First-principles data

With binary-encounter-Bethe (BEB) theory on G0W0 levels//ωB97X-D3(BJ), we obtain for gaseous BH2(OH) (name: hydroxyborane) (remark: not checked against measurements) a Maxwellian electron-impact ionization rate coefficient at T_e = 2 eV of 4e-17 m³/s, a Maxwellian electron-impact ionization rate coefficient at T_e = 3 eV of 4.8e-16 m³/s, a Maxwellian electron-impact ionization rate coefficient at T_e = 5 eV of 4.1e-15 m³/s and a Maxwellian electron-impact ionization rate coefficient at T_e = 10 eV of 2.6e-14 m³/s.
With PBEsol, we obtain for the band of the Si-O stretch of OH bonded to Si (2 modes per cell) at the reacting site after the step O-H* + Si(nPr)(OMe)3 → O-Si(nPr)(OMe)2* + MeOH on amorphous SiO₂ surface with 4.1 OH groups per nm² (computational cell 1.5 nm² in area) (remark: such values missed their lab check in r2SCAN+rVV10; one small patch, and a learned potential made the glass; another conformer than in r2SCAN+rVV10; the product may have lower forms; less sure, as it couples to atoms that were held) an ω_harm (intensity-weighted mean) of 947 cm-1.
With RPBE, we obtain for diffusion of the Si vacancy along the (103)[010] symmetric tilt grain boundary in C11b WSi2 (remark: not checked against measurements) a defect formation energy at the boundary minus that of the same defect in bulk WSi₂ of -1.05 eV.
With ωB97M-V//ωB97X-D3(BJ), we obtain for the gas-phase protolysis SiH2Cl2 + CH3C(O)OH → SiH2ClOC(CH3)(O) + HCl an Eckart tunneling coefficient of the highest-lying transition state at 100 °C of 1, an Eckart tunneling coefficient of the highest-lying transition state at 200 °C of 1, an Eckart tunneling coefficient of the highest-lying transition state at 300 °C of 1 and an Eckart tunneling coefficient of the highest-lying transition state at 400 °C of 1.